Computed values

TiVMoCo (P4mm), (110) surface, 6.4 Å film by MACE-MPA-0 (machine-learned potential) => surface energy 2.31 J/m^2
KLi2F3 (I4/mmm), (100) surface, 7.5 Å film by DFT-PBEsol => surface energy 0.42 J/m^2
SrSn2Te3 (C2/m), (010) surface, 6.8 Å film by r²SCAN+SOC => surface energy 0.57 J/m^2
LaGa3Al (I4mm), (100) surface plane, t_film = 6.7 Å by PET-OMAD-S (machine-learned potential) => surface energy 0.57 J/m^2
Ag2CrGaF8 (Cmmm), (010) surface plane, t_film = 3.8 Å by hybrid DFT (HSE06) => surface energy 0.08 J/m^2
MgHgZnTe3 (Cm), (010) surface plane, t_film = 6.7 Å by hybrid DFT (HSE06) => surface energy 0.26 J/m^2
PdGa3Sn (P2_1/m), (010) surface plane, t_film = 7.8 Å by MS1 (remark: doubtful: it includes the strain energy of another functional's geometry) => surface energy 0.75 J/m^2
Fe2Ir3Zn (P4/mmm), (110) surface plane, t_film = 3.8 Å by hybrid DFT (HSE06) (remark: doubtful: it includes the strain energy of another functional's geometry) => surface energy 2.52 J/m^2
TiNbC (R3m), (11-20) surface plane, t_film = 6.2 Å by optPBE-vdW (remark: doubtful: it includes the strain energy of another functional's geometry) => surface energy 3.06 J/m^2
Ba2TaO4 (I4/mmm), (001) surface plane, t_film = 13.3 Å by DFT (r2SCAN) => surface energy 0.41 J/m^2
Nb3WMo2 (Cmmm), (100) surface plane, t_film = 9.0 Å by hybrid DFT (HSE06) (remark: doubtful: it includes the strain energy of another functional's geometry) => surface energy 2.86 J/m^2
SrAuGa2Sn (Imm2), (100) surface plane, t_film = 8.7 Å by PET-MAD-S 1.6 (machine-learned potential) => surface energy 0.71 J/m^2